An As substitutional on S (As$_{S}$) in 2H-SnS$_2$ in P-3m1, trigonal (1 of 18 replaced) was studied in rev-vdW-DF2, where its substitution energy equals 1.94 eV.
Si substituting for Ga (site 3 of 3) in ScCu4Ga3O8 in P2/m (1 in 6) was studied in r2SCAN+D3(BJ)-ATM, where its substitution energy equals 0.38 eV.
Within r²SCAN, a Sb substitutional on Bi (Sb$_{Bi}$) (site 1 of 2) in rhombohedral La$_8$SnBi$_4$Te$_3$ in R-3m, rhombohedral (1 of 8 replaced) is found to have a substitution energy of -0.44 eV.
Within r2SCAN+SOC, a Zn substitutional on Cd (Zn$_{Cd}$) in orthorhombic MgCd$_2$HgTe$_4$ in Amm2, orthorhombic (1 of 8 replaced) (remark: doubtful: it includes the strain energy of another functional's geometry) is found to have a substitution energy of 0.07 eV.
A Pb substitutional on In (Pb$_{In}$) (site 2 of 2) in monoclinic In$_2$GaP$_3$ in P2$_1$, monoclinic (1 of 8 replaced) was studied in mBEEF (remark: doubtful: it includes the strain energy of another functional's geometry), where its substitution energy equals 1.63 eV.
Li substituting for Si (site 1 of 2) in coesite (SiO2) in C2/c (1 in 8) was studied in WC (remark: doubtful: it includes the strain energy of another functional's geometry), where its substitution energy equals 9.74 eV.
A Ge substitutional on Ga (Ge$_{Ga}$) (site 3 of 3) in monoclinic Sr$_2$Ga$_3$ in C2/c, monoclinic (1 of 18 replaced) was studied in MACE-MPA-0 (machine-learned potential), where its substitution energy equals -0.45 eV.
A Ti substitutional on Sn (Ti$_{Sn}$) in A15 Nb$_3$Sn (1 of 8 replaced) was studied in HSE06 (remark: doubtful: it includes the strain energy of another functional's geometry), where its substitution energy equals 0.51 eV.
A Ca substitutional on Hf (Ca$_{Hf}$) in polar orthorhombic HfO$_2$ in Pca2$_1$, orthorhombic (1 of 8 replaced) was studied in vdW-DF-C09 (remark: doubtful: it includes the strain energy of another functional's geometry), where its substitution energy equals 6.26 eV.
Within mBEEF, a Bi substitutional on Te (Bi$_{Te}$) in a sheet of Te$_2$SeO$_7$ (1 of 8 replaced) (remark: doubtful: it includes the strain energy of another functional's geometry) is found to have a substitution energy of 0.86 eV.
A S substitutional on O (S$_{O}$) (4-fold site) in rhombohedral BaCoSe$_2$O$_8$ in R-3, rhombohedral (1 of 24 replaced) was studied in PBEsol, where its substitution energy equals 2.45 eV.
Mn substituting for Pd (site 3 of 4) in Pd20Te7 in R-3 (1 in 20) was studied in PBEsol, where its substitution energy equals 0.64 eV.
A Hf substitutional on Nb (Hf$_{Nb}$) (15-fold site) in monoclinic Nb$_5$AlSn$_2$ in C2/c, monoclinic (1 of 20 replaced) was studied in r²SCAN, where its substitution energy equals -0.29 eV.
Within PET-OMat-S (machine-learned potential), an Ag substitutional on Ru (Ag$_{Ru}$) in tetragonal Ti$_2$Ru in P4/mmm, tetragonal (1 of 8 replaced) is found to have a substitution energy of 2.11 eV.
Within PET-MAD-S 1.6 (machine-learned potential), Cu substituting for Pd (site 4 of 4) in Y3Pd8Au in Cm (1 in 24) is found to have a substitution energy of 0.26 eV.
Sr substituting for Ti (11-fold site) in Ti in P6/mmm (1 in 36) was studied in PBEsol, where its substitution energy equals 3.22 eV.
A Ru substitutional on Pt (Ru$_{Pt}$) in hexagonal Pt$_2$B in P6$_3$/mmc, hexagonal (1 of 16 replaced) was studied in LDA (remark: doubtful: it includes the strain energy of another functional's geometry), where its substitution energy equals 0.35 eV.
Al substituting for Si in SnSiO4 in Cmmm (1 in 4) was studied in PET-OMat-S (machine-learned potential), where its substitution energy equals 0.46 eV.
Within WC, a Zr substitutional on Ta (Zr$_{Ta}$) (site 3 of 4) in triclinic TaW in P-1, triclinic (1 of 16 replaced) (remark: doubtful: it includes the strain energy of another functional's geometry) is found to have a substitution energy of 0.72 eV.
Within r²SCAN, a Ga substitutional on Pt (Ga$_{Pt}$) (site 2 of 3) in tetragonal Pt$_3$Al in P4/mbm, tetragonal (1 of 24 replaced) is found to have a substitution energy of -0.73 eV.
An In substitutional on Hg (In$_{Hg}$) (next to 1 Se and 3 Te) in orthorhombic CdHg$_3$SeTe$_3$ in Amm2, orthorhombic (1 of 12 replaced) was studied in PBEsol, where its substitution energy equals -0.04 eV.
A Mn substitutional on Mo (Mn$_{Mo}$) in A15 Mo$_3$Sn in Pm-3n, cubic (1 of 24 replaced) was studied in r²SCAN, where its substitution energy equals 0.31 eV.
A Ta substitutional on Nb (Ta$_{Nb}$) in cubic Ba$_4$CaNb$_3$O$_{12}$ in Im-3m, cubic (1 of 6 replaced) was studied in PET-MAD-S 1.6 (machine-learned potential), where its substitution energy equals -0.60 eV.
A Ge substitutional on Si (Ge$_{Si}$) in cubic Sc$_3$SiC in Pm-3m, cubic (1 of 7 replaced) was studied in r²SCAN, where its substitution energy equals -0.36 eV.